DFT results

hexagonal TaB₂ [P6/mmm, hexagonal], C trapped at a vacancy of B | r2SCAN+rVV10 on rescaled r2SCAN geometries (remark: not checked against measurements; the real crystal is probably full of vacancies, unlike this ideal one) | log10 of the vacancies per host atom needed to trap half of the C (100 °C) -31.8 | log10 of the vacancies per host atom needed to trap half of the C (400 °C) -17.7 | log10 of the vacancies per host atom needed to trap half of the C (800 °C) -11.2